{"compound": "indium gallium oxide (amorphous, 1 In per 5 Ga)", "system": "O atom (of a hydroxyl; neighbours Ga at 1.95 Å (which has 4 O), In at 2.23 Å (6 O); H at 0.982 Å; 0.98 Å from the defect) at an O vacancy holding two H (charge +2; as one H on metal and a hydroxyl; the missing O was bonded to 1 In and 2 Ga; nearest metals Ga at 1.8 Å, Ga at 1.9 Å, In at 2.3 Å, Ga at 3.1 Å and Ga at 3.3 Å)", "method": "r²SCAN ΔSCF", "remark": "a learned potential made the glass; without the cell's charged background, about 0.2 eV higher per unit of positive charge", "O 1s core-level shift (CLS) from the mean O binding energy in the pristine film [eV]": 1.16}
{"compound": "uncovered (0001) face of titanium", "system": "O atom (in C3H7O; bonded to C, and to 3 Ti of the surface) of reacted iPrOH (split into C3H7O (on Ti) and H (on Ti)), coverage 0.84 × 10¹⁴ cm⁻²", "method": "PBEsol ΔSCF on r²SCAN+rVV10 geometries", "remark": "not checked against measurements; other products may be lower", "core-level O 1s binding-energy shift (relative to O bonded to H and C in gaseous iPrOH, after adding the adsorbate-free surface's work function) [eV]": -1.72}
{"compound": "amorphous indium gallium zinc oxide with an atomic ratio of In:Ga:Zn = 1:2:1", "system": "O atom (neighbours Ga at 1.82 Å (which has 4 O), Ga at 1.87 Å (4 O), In at 2.24 Å (6 O); 2.72 Å from the defect) at an O vacancy holding one H (charge +1; as H on metal; the missing O was bonded to 2 Ga and 1 Zn; nearest metals Ga at 1.6 Å, Zn at 2.6 Å, Ga at 2.7 Å, Ga at 2.9 Å and Ga at 3.1 Å)", "method": "r²SCAN ΔSCF", "remark": "not checked against measurements; a learned potential made the glass; without the cell's charged background, about 0.2 eV higher per unit of positive charge", "O 1s core-level shift (CLS) from the mean O binding energy in the pristine film [eV]": 0.51}
{"compound": "amorphous In-Ga oxide (In:Ga = 2:1)", "system": "O atom (of a hydroxyl; neighbours Ga at 2.00 Å (which has 5 O), In at 2.30 Å (6 O), In at 2.50 Å (5 O); H at 0.970 Å; 0.97 Å from the defect) at interstitial H (charge -1; as a hydroxyl; nearest metals Ga at 2.4 Å, In at 2.7 Å, In at 2.8 Å, Ga at 2.8 Å and In at 3.0 Å)", "method": "LAK ΔSCF on r²SCAN geometries", "remark": "a learned potential made the glass; it may ionize in a larger cell; metals trap two of the electrons, and in HSE06 such forms are almost never as stable as charge +1; without the cell's charged background, about 0.2 eV higher per unit of positive charge", "O 1s core-level shift (CLS) from the mean O binding energy in the pristine film [eV]": 1.61}
{"compound": "amorphous In-Ga-Zn oxide (In:Ga:Zn = 1:3:2)", "system": "O atom (neighbours Ga at 1.78 Å (which has 4 O), Zn at 1.91 Å (5 O), Zn at 1.93 Å (3 O); 2.75 Å from the defect) at an O vacancy holding one H (charge -1; as H on metal; the missing O was bonded to 2 Ga and 1 Zn; nearest metals Ga at 1.5 Å, Ga at 1.7 Å, Zn at 2.3 Å, Ga at 3.2 Å and Ga at 3.3 Å)", "method": "HSE06 ΔSCF on r²SCAN geometries", "remark": "not checked against measurements; a learned potential made the glass; metals trap two of the electrons, and in HSE06 such forms are almost never as stable as charge +1; without the cell's charged background, about 0.2 eV higher per unit of positive charge", "O 1s core-level shift (CLS) from the mean O binding energy in the pristine film [eV]": -0.51}
{"compound": "amorphous In-Ga-Zn oxide (In:Ga:Zn = 5:1:3)", "system": "O atom (of a hydroxyl; neighbours In at 2.11 Å (which has 6 O), Zn at 2.13 Å (5 O); H at 1.008 Å; 1.01 Å from the defect) at interstitial H (charge +1; as a hydroxyl; nearest metals In at 2.5 Å, In at 2.6 Å, Zn at 2.6 Å, In at 2.7 Å and Zn at 2.7 Å)", "method": "LAK ΔSCF on r²SCAN geometries", "remark": "a learned potential made the glass; without the cell's charged background, about 0.2 eV higher per unit of positive charge", "O 1s core-level shift (CLS) from the mean O binding energy in the pristine film [eV]": 1.25}
{"compound": "amorphous SiO₂ film on amorphous InGaZnO₄", "system": "O atom (bonded to 1 Zn at 1.96 Å and 2 In at 2.09 to 2.11 Å; 1.5 Å from the defect's centre; 2.3 Å into the amorphous InGaZnO4 from the interface) at a Ga vacancy with added H (charge -2; 3.0 Å into the amorphous InGaZnO4 from the interface) in a stack", "method": "PBEsol ΔSCF on HSE06 geometries", "remark": "atoms' shifts narrowly missed their lab check; one small model of the interface; includes a wider rearrangement of the stack", "EB(O 1s, with defect) − EB(O 1s, same atom without defect) [eV]": -0.28, "initial-state contribution to the O 1s core-level shift relative to the same atom without the defect [eV]": -0.41, "final-state relaxation contribution to the O 1s BE shift vs. the same atom with no defect [eV]": 0.13}
{"compound": "indium zinc oxide (amorphous, 5 In per 1 Zn)", "system": "O atom (neighbours In at 2.10 Å (which has 6 O), In at 2.15 Å (5 O), In at 2.29 Å (5 O), In at 2.42 Å (6 O)), undefected host, quenched structure no. 5", "method": "r²SCAN ΔSCF", "remark": "not checked against measurements; a learned potential made the glass", "O 1s core-level shift (CLS) from the mean O binding energy in the pristine film [eV]": 0.21}
{"compound": "amorphous indium gallium zinc oxide with an atomic ratio of In:Ga:Zn = 3:2:1", "system": "O atom (of those within 4 Å) whose 1s level changes most at an O vacancy (charge +2)", "method": "HSE06 ΔSCF on r²SCAN geometries", "remark": "not checked against measurements; a learned potential made the glass; without the cell's charged background, about 0.2 eV higher per unit of positive charge; some sites aren't minima in HSE06; some sites include a lasting rearrangement of the glass", "average O 1s BE shift for the 4 sites with 3 In and 1 Ga nearest neighbors (vs. the O mean in the defect-free film) [eV]": 0.41, "average O 1s chemical shift for oxygen bonded to 4 In (3 sites, relative to the mean oxygen binding energy in the defect-free film) [eV]": 0.12, "average O 1s BE shift for the 3 sites with 1 In and 2 Ga nearest neighbors (vs. the O mean in the defect-free film) [eV]": 0.79, "O 1s ⟨ΔEb⟩ over the 5 sites with bonds to 1 In, 1 Ga and 1 Zn (zero at the mean O binding energy of the film without defects) [eV]": 0.31, "O 1s ⟨ΔEb⟩ over the 3 sites with bonds to 1 In, 1 Ga and 2 Zn (zero at the mean O binding energy of the film without defects) [eV]": 0.61}
{"compound": "alpha-Al₂O₃", "system": "O monovacancy paired with La incorporated on the Al sublattice, charge +2, atom: O with 4 Al at 1.85 to 2.16 Å and 1 La at 2.80 Å, 2.6 Å from the defect", "method": "r²SCAN ΔSCF", "remark": "such values missed their lab check", "O 1s core-electron binding energy shift (ΔCEBE) relative to the pristine lattice [eV]": 0.64, "initial-state component of the oxygen 1s XPS chemical shift, referenced to the defect-free host [eV]": 0.92, "core-hole screening component of the oxygen 1s XPS chemical shift vs. the defect-free crystal [eV]": -0.28}
{"compound": "(101)-oriented α-cristobalite SiO₂ with a single-silanol surface concentration of 4.9 × 10¹⁴ cm⁻²", "system": "O atom (in C5H5MgO3; bonded to 2 O) of the adsorbed product of the step O-Mg(C5H5)* + O3 → O-Mg(C5H5O3)* (earlier: MgCp2 binds at O-H and loses Cp as CpH), coverage 0.61 × 10¹⁴ cm⁻²", "method": "r²SCAN ΔSCF on r²SCAN+rVV10 geometries", "remark": "not checked against measurements; the product may have lower forms; less sure, as electrons probably drifted into a level that the hole pulls down", "O 1s core-level shift relative to O bonded to 2 O in gas-phase O₃ [eV]": -7.97, "ΔEFS, final-state contribution to the O 1s BE shift relative to O bonded to 2 O in gaseous O₃ [eV]": -2.58}
{"compound": "amorphous HfO₂ film on amorphous InGa₃Zn₂O₈", "system": "O atom (bonded to 1 Ga at 1.79 Å and 2 Zn at 1.93 to 1.94 Å; 2.5 Å from the defect's centre; 0.5 Å into the amorphous InGa3Zn2O8 from the interface) at an O vacancy with added 2 F (charge 0; 2.4 Å into the amorphous InGa3Zn2O8 from the interface) in a stack", "method": "r²SCAN ΔSCF on HSE06 geometries", "remark": "atoms' shifts narrowly missed their lab check; one small model of the interface", "EB(O 1s, with defect) − EB(O 1s, same atom without defect) [eV]": 0.41}
{"compound": "SiO₂/GaN(1-100)", "system": "O atom (bonded to 1 Si at 1.60 Å and 1 Ga at 1.84 Å with an angle of 124°; 3.5 Å from the defect's centre; 0.7 Å into the amorphous SiO2 from the interface) at an N vacancy with added 2 H (charge 0; spin moment 1 μB; 0.3 Å into the amorphous SiO2 from the interface) in a stack", "method": "HSE06 ΔSCF", "remark": "atoms' shifts narrowly missed their lab check; one small model of the interface; the mean of any spin-split line; atoms move off their sites; a lower structure may be missing", "O 1s binding energy shift relative to the average inside the defect-free amorphous SiO₂ [eV]": -1.29}
{"compound": "Hf1 O4 Si1", "space_group": "#141", "system": "Hf monovacancy paired with Ti incorporated on the Hf sublattice, charge 0, atom: O with 1 O at 1.49 Å and 1 Si at 1.70 Å, 1.9 Å from the defect", "method": "HSE06 ΔSCF on r²SCAN geometries", "remark": "such values missed their lab check", "O 1s core-electron binding energy shift (ΔCEBE) relative to the pristine lattice [eV]": 2.02}
{"compound": "beta-Ga₂O₃", "system": "Hf incorporated on the Ga sublattice paired with Al incorporated on the Ga sublattice, charge +1, on the Ga site with 6 O at 1.94 to 2.07 Å, atom: O with 1 Ga at 1.86 Å, 1 Al at 1.92 Å and 1 Hf at 2.02 Å, 1.9 Å from the defect", "method": "PBEsol ΔSCF on r²SCAN geometries", "remark": "such values missed their lab check", "O 1s core-level shift relative to the same site in the perfect crystal [eV]": 0.66, "O 1s BE shift referenced to the mean over O sites in the pristine host [eV]": 0.44}
{"compound": "hexagonal La₂O₃(0001) hydroxylated to 10.0 OH groups/nm²", "system": "O atom (in CHO2; bonded to C, and to 2 La of the surface; accepting an H bond from O) of the adsorbed product of the step OH* + HCOOH → O2CH* + H2O, coverage 0.83 × 10¹⁴ cm⁻²", "method": "r²SCAN ΔSCF on r²SCAN+rVV10 geometries", "remark": "its lab check passed, but had no case like this; one of several forms of this termination; the surface is metastable, as it has a lower form; the substrate's O line converged slowly; the product may have lower forms; a little less sure, as it converged slowly", "ΔBE(O 1s) vs. the substrate peak [eV]": 3.81, "final-state term of ΔEB(O 1s) relative to the substrate peak [eV]": 1.50}
{"compound": "hydroxylated wurtzite ZnO(0001), with 5.6 bridging OH per nm²", "system": "O atom (in C2H3O2; bonded to C, and to Zn of the surface; one of 2 alike) of the adsorbed product of the step OH* + AcOH → OAc* + H2O, coverage 0.92 per nm²", "method": "HSE06 ΔSCF on r²SCAN+rVV10 geometries", "remark": "not checked against measurements; the slab has an unscreened polarization field; the product may have lower forms", "O 1s core-level shift (CLS) from the line of O bound to C in gas-phase AcOH [eV]": -3.16}
{"compound": "TiN(111)/Hf₀.₅Zr₀.₅O₂/TiN(111) heterostructure with an orthorhombic Hf₀.₅Zr₀.₅O₂ layer", "system": "added O atom (bonded to 6 Ti at 2.21 to 2.24 Å; 3.5 Å into the electrode from the electrode's outer plane that the polarization points towards) at O on N's site (3.5 Å into the electrode from the electrode's outer plane that the polarization points towards) in a stack", "method": "r²SCAN ΔSCF", "remark": "atoms' shifts narrowly missed their lab check; one small model of the interface; the stack's own moments are left out; the shift's zero is unsure by a few tenths of an eV; includes this model's interface dipole", "O 1s CLS referenced to the mean line 3 to 5.5 Å from the electrode in the orthorhombic Hf₀.₅Zr₀.₅O₂ without the defect [eV]": -0.27}
{"compound": "Si(100)-(2×1), with one OH and one H on each dimer, and every OH on the same side of the row", "system": "O atom (in a molecule with no bond to the surface; bonded to S; accepting an H bond from O; one of 2 alike) of intact adsorbed MeSO3H, coverage 0.85 per nm²", "method": "HSE06 ΔSCF on r²SCAN+rVV10 geometries", "remark": "not checked against measurements; the surface is metastable, as it has a lower form; at best metastable, as a reacted form is lower", "O 1s XPS chemical shift from O bound to S in gas-phase methanesulfonic acid (MSA) [eV]": -1.24}
{"compound": "HfO₂/nitrided-SiO₂ gate stack on Si(001)", "system": "O atom (bonded to 2 Si at 1.64 to 1.65 Å with an angle of 142°; 2.0 Å from the defect's centre; at the Si/SiO2 interface at the channel's upper face) at a Si dangling bond (backed by two Si and one O) with added F (charge 0; 0.2 Å into the amorphous SiO2 from the Si/SiO2 interface at the channel's upper face) in a stack", "method": "r²SCAN ΔSCF on HSE06 geometries", "remark": "atoms' shifts narrowly missed their lab check; one small model of the interface", "O 1s XPS chemical shift from the mean line inside the amorphous SiO₂ on the top face of the channel in the defect-free stack [eV]": -0.66}
{"compound": "amorphous HfO2 on amorphous Al2O3", "system": "O atom (bonded to 1 Al at 1.70 Å and 1 Hf at 1.90 Å with an angle of 148°; 5.2 Å from the defect's centre; 0.6 Å into the amorphous Al2O3 from the interface) at interstitial H (charge -1; 0.1 Å into the amorphous HfO2 from the interface) in a stack", "method": "r²SCAN ΔSCF on HSE06 geometries", "remark": "atoms' shifts narrowly missed their lab check; one small model of the interface; includes a wider rearrangement of the stack", "O 1s binding energy shift relative to the average inside the defect-free amorphous Al₂O₃ [eV]": -0.76}
{"compound": "baddeleyite-type HfO₂", "system": "Cu interstitial defect paired with Si incorporated on the Hf sublattice, charge -1, atom: O with 1 Si at 1.69 Å and 2 Hf at 2.09 to 2.15 Å, 1.7 Å from the defect", "method": "PBEsol ΔSCF on r²SCAN geometries", "remark": "such values missed their lab check", "O 1s core-level shift relative to the same site in the perfect crystal [eV]": 0.51, "O 1s BE shift referenced to the mean over O sites in the pristine host [eV]": 0.28}
{"compound": "amorphous ZrO2 on amorphous Al2O3", "system": "O atom (bonded to 3 Zr at 2.04 to 2.09 Å; 2.3 Å from the defect's centre; 4.2 Å into the amorphous ZrO2 from the interface) at interstitial H (charge -1; 2.0 Å into the amorphous ZrO2 from the interface) in a stack", "method": "PBEsol ΔSCF on HSE06 geometries", "remark": "atoms' shifts narrowly missed their lab check; one small model of the interface", "EB(O 1s, with defect) − EB(O 1s, same atom without defect) [eV]": -0.22, "initial-state contribution to the O 1s core-level shift relative to the same atom without the defect [eV]": -0.21, "final-state relaxation contribution to the O 1s BE shift vs. the same atom with no defect [eV]": -0.01}
{"compound": "amorphous indium gallium zinc oxide with an atomic ratio of In:Ga:Zn = 4:1:1", "system": "O atom (of a hydroxyl; neighbours Ga at 1.94 Å (which has 4 O), In at 2.20 Å (3 O), In at 2.32 Å (6 O); H at 1.019 Å; 1.02 Å from the defect) at interstitial H (charge -1; as a hydroxyl; nearest metals Ga at 2.5 Å, Ga at 2.5 Å, In at 2.6 Å, In at 2.7 Å and In at 2.8 Å)", "method": "r²SCAN ΔSCF", "remark": "a learned potential made the glass; the structure isn't a minimum in HSE06; metals trap two of the electrons, and in HSE06 such forms are almost never as stable as charge +1; without the cell's charged background, about 0.2 eV higher per unit of positive charge", "O 1s core-level shift (CLS) from the mean O binding energy in the pristine film [eV]": 1.97}
{"compound": "Al₂O₃/SiO₂/(001) Si heterostructure", "system": "O atom (bonded to 2 Si at 1.63 to 1.66 Å with an angle of 133°; 3.6 Å from the defect's centre; 0.8 Å into the amorphous SiO2 from the Si/SiO2 interface at the channel's upper face) at a Si dangling bond (backed by three Si) (charge 0; spin moment 1 μB; 0.5 Å into the Si from the Si/SiO2 interface at the channel's upper face) in a stack", "method": "r²SCAN ΔSCF on HSE06 geometries", "remark": "atoms' shifts narrowly missed their lab check; one small model of the interface; the mean of any spin-split line", "O 1s XPS chemical shift from the mean line inside the amorphous SiO₂ on the top face of the channel in the defect-free stack [eV]": -1.09}
{"compound": "gallium zinc oxide (amorphous, 1 Ga per 2 Zn)", "system": "O atom (of a hydroxyl; neighbours Ga at 2.04 Å (which has 5 O), Zn at 2.08 Å (4 O); H at 0.979 Å; 0.98 Å from the defect) at interstitial H (charge +1; as a hydroxyl; nearest metals Ga at 2.4 Å, Zn at 2.5 Å, Zn at 2.6 Å, Zn at 2.8 Å and Ga at 2.9 Å)", "method": "r²SCAN ΔSCF", "remark": "a learned potential made the glass; includes a lasting rearrangement of the glass; without the cell's charged background, about 0.2 eV higher per unit of positive charge", "O 1s core-level shift (CLS) from the mean O binding energy in the pristine film [eV]": 0.98}
{"compound": "amorphous In-Ga-Zn oxide (In:Ga:Zn = 2:1:3)", "system": "O atom (of a hydroxyl; neighbours Zn at 2.01 Å (which has 4 O), In at 2.24 Å (4 O); H at 0.977 Å; 0.98 Å from the defect) at interstitial H (charge -1; as a hydroxyl; nearest metals Zn at 2.5 Å, In at 2.7 Å, Zn at 2.7 Å, Zn at 2.8 Å and In at 3.1 Å)", "method": "r²SCAN ΔSCF", "remark": "a learned potential made the glass; metals trap two of the electrons, and in HSE06 such forms are almost never as stable as charge +1; includes a lasting rearrangement of the glass; without the cell's charged background, about 0.2 eV higher per unit of positive charge", "O 1s core-level shift (CLS) from the mean O binding energy in the pristine film [eV]": 0.66}
{"compound": "Hf1 O4 Zr1", "space_group": "#7", "system": "H interstitial defect paired with La incorporated on the Zr sublattice, polar orthorhombic phase, Hf and Zr in alternate (001) planes, charge -2, atom: O with 2 Hf at 2.05 to 2.28 Å, 1 Zr at 2.17 Å, 1 La at 2.32 Å and 2 O at 2.37 to 2.38 Å, 2.3 Å from the defect", "method": "HSE06 ΔSCF on r²SCAN geometries", "remark": "such values missed their lab check", "O 1s core-level shift relative to the same site in the perfect crystal [eV]": -0.36, "O 1s BE shift referenced to the mean over O sites in the pristine host [eV]": -0.60}
{"compound": "InGaZnO₄ (amorphous, low density, 5.53 g/cm³)", "system": "O atom (neighbours Zn at 1.92 Å (which has 3 O), In at 2.07 Å (6 O), In at 2.14 Å (4 O); 2.65 Å from the defect) at an O vacancy with one H 2.2 Å away (charge -1; as H on metal; the missing O was bonded to 2 In and 1 Ga; the metals nearest to the vacant site are In at 1.4 Å, In at 1.9 Å, Ga at 2.9 Å, Zn at 3.0 Å and Ga at 3.1 Å)", "method": "LAK ΔSCF on r²SCAN geometries", "remark": "not checked against measurements; a learned potential made the glass; it may ionize in a larger cell; metals trap two of the electrons, and in HSE06 such forms are almost never as stable as charge +1; without the cell's charged background, about 0.2 eV higher per unit of positive charge", "O 1s core-level shift (CLS) from the mean O binding energy in the pristine film [eV]": -1.01}
{"compound": "amorphous ZrO₂ film on amorphous SiO₂", "system": "O atom (bonded to 3 Zr at 1.97 to 2.17 Å; 3.3 Å from the defect's centre; 1.5 Å into the amorphous ZrO2 from the interface) at an O vacancy (charge 0; 2.8 Å into the amorphous ZrO2 from the interface) in a stack", "method": "PBEsol ΔSCF on HSE06 geometries", "remark": "atoms' shifts narrowly missed their lab check; one small model of the interface; includes a wider rearrangement of the stack; atoms move off their sites", "EB(O 1s, with defect) − EB(O 1s, same atom without defect) [eV]": 0.47, "initial-state contribution to the O 1s core-level shift relative to the same atom without the defect [eV]": 0.45, "final-state relaxation contribution to the O 1s BE shift vs. the same atom with no defect [eV]": 0.02}
{"compound": "ZrO₂/SiO₂/(001) Si heterostructure", "system": "O atom (bonded to 3 Zr at 1.94 to 2.27 Å; 2.5 Å from the defect's centre; 3.4 Å into the amorphous ZrO2 from the SiO2/ZrO2 interface nearest the channel's lower face) at interstitial O (charge -2; 3.2 Å into the amorphous ZrO2 from the SiO2/ZrO2 interface nearest the channel's lower face) in a stack", "method": "HSE06 ΔSCF", "remark": "atoms' shifts narrowly missed their lab check; one small model of the interface; includes a wider rearrangement of the stack", "EB(O 1s, with defect) − EB(O 1s, same atom without defect) [eV]": -0.57}
{"compound": "(100)-oriented orthorhombic Hf₀.₅Zr₀.₅O₂ on amorphous SiO₂", "system": "O atom (bonded to 2 Si at 1.62 Å with an angle of 116°; 3.7 Å from the defect's centre; 1.7 Å into the amorphous SiO2 from the interface) at an O vacancy (charge +2; 0.6 Å into the amorphous SiO2 from the interface) in a stack", "method": "HSE06 ΔSCF", "remark": "atoms' shifts narrowly missed their lab check; one small model of the interface; the alloy is an ordered stand-in; includes a wider rearrangement of the stack; atoms move off their sites", "EB(O 1s, with defect) − EB(O 1s, same atom without defect) [eV]": 2.41}